[PBEsol] Zr-V-Ga compound ZrVGa (P4/nmm, no. 129): mean atomic volume = 16.8 A^3/atom
[optB88-vdW] Sr-Mg-Au-Ga compound SrMgAu2Ga2 (P-3m1, no. 164): DOS near E_F (about ±0.2 eV) = 0.376 states/eV per atom
[LDA] CsSrH2F (P4/mmm, no. 123): lowest zone-centre optic mode frequency (negative when imaginary) = 26.17 cm^-1, average electronic part of the relative permittivity = 3.184, zero-frequency electronic refractive index (directional average) = 1.784, birefringence n_∥ − n_⊥ relative to the optic axis = -0.012
[PBEsol] W-Ni compound WNi2 (Immm, no. 71) (remark: without LO-TO splitting): highest-frequency Γ mode without LO–TO splitting = 269 cm^-1
[vdW-DF2] TaPt (Pmma): DOS near E_F (about ±0.2 eV) = 0.989 states/eV per atom, mean Fermi velocity ⟨v_F⟩ = 3.473 10⁵ m/s
[r²SCAN+rVV10] lead tin sulfide (PbSnS2) (Amm2, no. 38) (remark: without LO-TO splitting): highest-frequency Γ mode without LO–TO splitting = 270 cm^-1
[optB88-vdW] Mg-Ti compound MgTi5 (P-6m2, no. 187), under 10 GPa: DOS near E_F (about ±0.2 eV) = 0.989 states/eV per atom
[GW (G0W0 from HSE06)] LiO2Cl (Cmcm): calculated band gap E_g = 7.23 eV